First-principles data

Crystal & Space group & System & Functional & Calculated energy gap at the surface [eV] \\
\hline
BaSc$_{4}$Si$_{5}$O$_{17}$ & P2$_{1}$/m, No. 11 & (100) face, top layer 2 O, then Sc$_{2}$O$_{7}$ & r²SCAN & 4.06 \\